1. Cu3Ni2Pt [P-6m2, #187]: PBEsol bulk modulus K 207 GPa
2. PdMg3 [P63cm, #185], neutral Pd vacancy, 24-atom cell, Mg-rich: r2SCAN defect formation enthalpy ΔH_f 0.73 eV
3. SnInPt4Ba2 (10-10) [P-3m1, #164], 4.0 Å film: HSE06 calculated band gap 0.00 eV
4. Cd2BeSeTe2 [Imm2, #44], neutral Te vacancy (next to 2 Be and 2 Cd), 30-atom cell: MN12-SX calculated width of the largest electronic gap close to E_F 2.175 eV, calculated E_LUMO − E_HOMO 2.175 eV
5. Ge5S2Se2Te [Cm, #8], neutral Ge vacancy (next to 4 S, 1 Se and 1 Te), 30-atom cell, from the pure elements: r2SCAN (remark: doubtful: it includes the strain energy of another functional's geometry) defect formation enthalpy ΔH_f -0.08 eV
6. ZrSc2N3 (10-10) [P-3m1, #164], 13.8 Å film: r2SCAN density of electronic states g(E) within roughly 0.2 eV on either side of the Fermi level 0.169 states/eV per atom
7. Ag3SbO4 [P-43n, #218]: LDA volume per atom 14.4 A^3/atom
8. CuAl2-type Ta2Ni [I4/mcm], Ga substituting for Ni, 1 in 8: SevenNet-l3i5 (machine-learned potential) energy of substitution 0.47 eV
9. RuB2, (110)-oriented film, about 7 Å thick: LDA density of electronic states g(E) within roughly 0.2 eV on either side of the Fermi level 0.345 states/eV per atom
10. Sr2H2BrI [P4mm, #99], Br-site Te, 1 in 4: TM total magnetization of the cell 0.999 μ_B, highest spin moment of any atom 0.380 μ_B
11. Sr4N2HBr [R-3m, #166], neutral Sr vacancy (3-fold site), 32-atom cell: HSE06 calculated width of the largest electronic gap close to E_F 1.289 eV, calculated E_LUMO − E_HOMO 0.212 eV, total magnetization of the cell 2 μ_B, highest spin moment of any atom 0.632 μ_B
12. Mo13V2 (001) [P-1, #2], 12.7 Å film: r2SCAN+SOC electron work function 3.75 eV
13. ordered MoTe1.25S0.75 [Cm, #8]: r2SCAN+rVV10 crystallographic density D_x 6.579 g cm⁻³, mean NN distance 2.536 angstrom, unit cell dimension a 11.71 angstrom, unit cell dimension b 6.784 angstrom, length of lattice vector c 8.244 angstrom, β (conventional cell) 120.5 degrees
14. TlKSe2 (100) [I4/mcm, #140], 12.0 Å film: HSE12s+SOC calculated band gap 2.17 eV
15. monoclinic NbAlO4 (110), 3.6 Å film: LDA electron affinity χ 3.88 eV
16. GaCo6Fe5 [Immm, #71]: SevenNet-l3i5 (machine-learned potential) volume per atom 11.4 A^3/atom